Calculated properties

[DD-r²SCAN] CuAu-I ordered In0.5Ga0.5As (space group #115), beryllium–vacancy complex (Be(Ga)–V(As)), an ordered alloy, in its lowest form at each charge (remark: not checked against measurements): P_min (q = 0), lowest principal value of the elastic dipole tensor P_ij (P > 0 for expansion) = -17.4 eV, middle principal value of the elastic dipole tensor P_ij at q = 0 (positive = expands the crystal) = -7.3 eV, largest principal value of the elastic dipole tensor in charge state 0 (positive for lattice expansion) = -1.8 eV